Calculated properties

Formula & Space group & Theory & Result \\
\hline
HfLi2NpO6 & P21/c, No. 14 & HSE06 & calculated minimum direct energy gap 3.95 eV \\
C8H8O4F2 & P-1, No. 2 & r2SCAN+rVV10 & mean Bader charge on carbon atoms 0.66 e; mean Bader charge on hydrogen atoms 0.10 e; mean Bader charge on oxygen atoms -1.18 e; mean Bader charge on fluorine atoms -0.68 e \\
In5Sn6Sr4 & Cmc21, No. 36 & r2SCAN & per-atom electron population of the occupied In(5s) states 1.2; occupied In 5s band center relative to the Fermi level -5.60 eV; per-atom electron population of the occupied In(5p) states 2.0; occupied In 5p band center relative to the Fermi level -3.47 eV; per-atom electron population of the occupied Sn(5s) states 1.5; occupied Sn 5s band center relative to the Fermi level -7.26 eV \\
Au3Ca2GaGe4 & P-4m2, No. 115 & r2SCAN & imaginary part of the interband dielectric function at 0.5 eV 63; imaginary part of the interband dielectric function at 0.75 eV 31; imaginary part of the interband dielectric function at 1 eV 22; imaginary part of the interband dielectric function at 1.25 eV 17; imaginary part of the interband dielectric function at 1.5 eV 16; imaginary part of the interband dielectric function at 2 eV 21 \\
SrBr2 & Pnma & r2SCAN+rVV10 & electric field gradient V_zz at Sr 1.19 ×10²¹ V/m²; electric field gradient asymmetry η at the strontium nucleus 0.80; magnitude of e²qQ/h at the Sr site 8.79 MHz; highest ν_NQR(Sr) 1.39 MHz \\
dinickel boride & P-1, No. 2 & r2SCAN & avg. Bader vol. (Ni) 10.5 Å³; avg. Bader vol. (B) 6.9 Å³ \\
AlGa2Sr2 & C2/m, No. 12 & r2SCAN & elastic tensor component C44 39.6 GPa; elastic tensor component C55 27.8 GPa; elastic tensor component C66 31.5 GPa; elastic tensor component C15 -8.4 GPa; elastic tensor component C25 4.3 GPa; elastic tensor component C35 -2.7 GPa \\
MgRhCuAg & F-43m & r2SCAN & G 45.7 GPa; elastic modulus (E) 123 GPa; Poisson's ratio σ 0.34; theoretical density 8.54 g cm⁻³; modulus of hydrostatic compression 130 GPa; universal anisotropy 3.1 \\
C4H12ORe & C2/c, No. 15 & r2SCAN+rVV10 & enthalpy of formation -0.15 eV atom⁻¹ \\
F6Tl3W & C2/m, No. 12 & r2SCAN+U shifted to the HSE06 gap & refractive index along c* at a wavelength of 589 nm 1.94; refractive index at 589 nm for light polarized along b 1.99; real part of the refractive index for E ∥ a at 589 nm 2.01 \\
InPdTb & P-62m, No. 189 & r2SCAN & per-atom electron population of the occupied Tb(5d) states 2.0; occupied Tb 5d band center relative to the Fermi level -2.27 eV; per-atom electron population of the occupied Pd(4d) states 9.3; occupied Pd 4d band center relative to the Fermi level -3.33 eV; per-atom electron population of the occupied In(5s) states 1.1; occupied In 5s band center relative to the Fermi level -5.79 eV \\
AlGe3Tb2 & Pnma, No. 62 & r2SCAN & d_NN(Ge–Ge) 2.53 Å; minimum aluminum–germanium bond distance d_min 2.55 Å; minimum terbium–germanium bond distance d_min 2.96 Å \\